First-principles data

Formula; Symmetry; Functional; Remark; Result
In3SnI5; C2/c; r²SCAN+rVV10; -; "V_zz(Sn) -1.74 ×10²¹ V/m²; asymmetry parameter η of the Sn EFG tensor 0.81"
LaCu5Au7; Imm2; r²SCAN; -; average interband ε₂ between 800 and 2500 nm 56
Li4Dy3YS8; R-3m; r²SCAN shifted to the HSE06 gap; 4f levels left out; "energy at which direct absorption first reaches 1 per micrometre 3.84 eV; computed absorption threshold measured from the band-gap energy 0.99 eV; energy at which direct absorption first reaches 10 per micrometre 3.90 eV; direct absorption coefficient at 589 nm 0.00 per μm; ideal solar cell efficiency for a 0.5 μm thick absorber with direct absorption only 0.2 %"
Li2ScPaSe4; P2/m; r²SCAN; -; "electron occupation of the 3d subshell per scandium atom 1.7; electron occupation of the 6d subshell per protactinium atom 2.6; electron occupation of the 5f subshell per protactinium atom 1.8; occupied Pa 5f band centre relative to E_F -1.29 eV; electron occupation of the 4p subshell per selenium atom 4.7; occupied Se 4p band centre relative to E_F -3.89 eV"
TiNbPt2; P4/mmm; r²SCAN; -; "Ti–Pt nearest-neighbor distance 2.78 Å; nearest-neighbour Nb–Nb distance 2.81 Å"
monoclinic barium bismuthate; C2/m; r²SCAN; -; VB1–VB2 splitting 1.44 eV
NiCuGa4; I4/mcm; r²SCAN; -; "interband contribution to ε_2 at 3 eV 22; interband contribution to ε_2 at 5 eV 7.0"
Ca2YSbO6; R3; r²SCAN; -; "in-plane electron effective mass m*_ab 0.51 m₀; c-axis electron effective mass 0.50 m₀"